Calculated properties

r2SCAN gives ScPdZn (space group Cmcm) a small-sphere absorption in water over the 400–700 nm range of 24 μm²/μm³ and a small-sphere absorption in water over the 700–1350 nm range of 5.5 μm²/μm³.
r2SCAN predicts that Cu₃SbSe₄ (space group P4̄3m, #215) has a small-sphere absorption in water over the 400–700 nm range of 13 μm²/μm³ and a small-sphere absorption in water over the 700–1350 nm range of 9.4 μm²/μm³.
r2SCAN predicts that Ti₅Fe₃ (space group P4/mmm, #123) has a small-sphere absorption in water over the 400–700 nm range of 8.5 μm²/μm³ and a small-sphere absorption in water over the 700–1350 nm range of 3.5 μm²/μm³.
r²SCAN+rVV10 predicts that Mg₆RhBi₂ (space group Immm, #71) has a small-sphere absorption in water over the 400–700 nm range of 13 μm²/μm³ and a small-sphere absorption in water over the 700–1350 nm range of 9.5 μm²/μm³.
r2SCAN gives YAg₂Au₄Al (space group R3̄m, #166) a small-sphere absorption in water over the 400–700 nm range of 17 μm²/μm³ and a small-sphere absorption in water over the 700–1350 nm range of 3.3 μm²/μm³.
r2SCAN gives SrMg₂AuGe (space group I4mm, #107) a small-sphere absorption in water over the 400–700 nm range of 16 μm²/μm³ and a small-sphere absorption in water over the 700–1350 nm range of 7.8 μm²/μm³.
r2SCAN predicts that Ti₂Co (space group Cmcm, #63) has a small-sphere absorption in water over the 400–700 nm range of 11 μm²/μm³ and a small-sphere absorption in water over the 700–1350 nm range of 3.7 μm²/μm³.
r2SCAN predicts that Mg₁₂InGa₆ (space group R3̄, #148) has a small-sphere absorption in water over the 400–700 nm range of 5.5 μm²/μm³ and a small-sphere absorption in water over the 700–1350 nm range of 1.6 μm²/μm³.
r2SCAN predicts that LaRh₆Sb₄ (space group P6̄m2, #187) has a small-sphere absorption in water over the 400–700 nm range of 14 μm²/μm³ and a small-sphere absorption in water over the 700–1350 nm range of 4.8 μm²/μm³.
r²SCAN+U predicts that Sr₂TiNbO₆ (space group P4/mmm, #123) has a small-sphere absorption in water over the 400–700 nm range of 1.0 μm²/μm³ and a small-sphere absorption in water over the 700–1350 nm range of 35 μm²/μm³.
r²SCAN+rVV10 gives Rb₂SrInSb₂ (space group Ibam, #72) a small-sphere absorption in water over the 400–700 nm range of 11 μm²/μm³ and a small-sphere absorption in water over the 700–1350 nm range of 4.4 μm²/μm³.
r2SCAN gives Ba₂AmOsO₆ (space group Fm3̄m, #225) a small-sphere absorption in water over the 400–700 nm range of 4.6 μm²/μm³ and a small-sphere absorption in water over the 700–1350 nm range of 9.1 μm²/μm³.
r2SCAN predicts that Ta₂Co₂Pd (space group P4/mbm, #127) has a small-sphere absorption in water over the 400–700 nm range of 9.4 μm²/μm³ and a small-sphere absorption in water over the 700–1350 nm range of 4.3 μm²/μm³.
r²SCAN+rVV10 gives Ta₂NbS₆ (space group C2/m, #12) a small-sphere absorption in water over the 400–700 nm range of 24 μm²/μm³ and a small-sphere absorption in water over the 700–1350 nm range of 4.7 μm²/μm³.
r2SCAN predicts that Mg₄Ir₂InSn (space group P6̄m2, #187) has a small-sphere absorption in water over the 400–700 nm range of 23 μm²/μm³ and a small-sphere absorption in water over the 700–1350 nm range of 7.9 μm²/μm³.
r2SCAN predicts that Gd2InGe2 (space group P4/mbm) has a small-sphere absorption in water over the 400–700 nm range of 12 μm²/μm³ and a small-sphere absorption in water over the 700–1350 nm range of 4.7 μm²/μm³.
r2SCAN gives ScAgAu₂Zn₂ (space group P3̄m1, #164) a small-sphere absorption in water over the 400–700 nm range of 23 μm²/μm³ and a small-sphere absorption in water over the 700–1350 nm range of 3.7 μm²/μm³.
r2SCAN predicts that Hf₂V₂C₃ (space group C2/m, #12) has a small-sphere absorption in water over the 400–700 nm range of 15 μm²/μm³ and a small-sphere absorption in water over the 700–1350 nm range of 5.1 μm²/μm³.
r2SCAN predicts that Sr₂Rh₂Al (space group C2/c, #15) has a small-sphere absorption in water over the 400–700 nm range of 19 μm²/μm³ and a small-sphere absorption in water over the 700–1350 nm range of 7.1 μm²/μm³.
r2SCAN gives La₃Ag₂Ga₇ (space group R3̄m, #166) a small-sphere absorption in water over the 400–700 nm range of 11 μm²/μm³ and a small-sphere absorption in water over the 700–1350 nm range of 3.4 μm²/μm³.
r2SCAN gives ThAu₂In (space group Fm3̄m, #225) a small-sphere absorption in water over the 400–700 nm range of 24 μm²/μm³ and a small-sphere absorption in water over the 700–1350 nm range of 3.7 μm²/μm³.
r2SCAN gives Y₂PdPt₃Si₄ (space group P4̄m2, #115) a small-sphere absorption in water over the 400–700 nm range of 21 μm²/μm³ and a small-sphere absorption in water over the 700–1350 nm range of 7.3 μm²/μm³.
r2SCAN gives AuSc₄SeS₂ (space group P2/m, #10) a small-sphere absorption in water over the 400–700 nm range of 33 μm²/μm³ and a small-sphere absorption in water over the 700–1350 nm range of 8.0 μm²/μm³.
r2SCAN gives Ag2ZrIn (space group P4mm) a small-sphere absorption in water over the 400–700 nm range of 14 μm²/μm³ and a small-sphere absorption in water over the 700–1350 nm range of 6.9 μm²/μm³.